DFT results

1. MgMnMo2O8 (P2, #3), (010) biaxial strain, ε = +0.5%: mTASK net magnetic moment μ 0.42 μ_B/atom
2. Zr3Ta3Ir2 (Pmm2, #25): GGA-PBEsol heat of formation -0.44 eV/atom